Simulation summary

* Zr₂Te₂P, atomically thin sheet: PBEsol work function 5.10 eV
* ZnAg3 in P63/mmc, neutral Zn vacancy, 24-atom cell: r2SCAN mean outward shift of the defect site's first shell of neighbours -0.009 Å, largest shift of a host atom 0.049 Å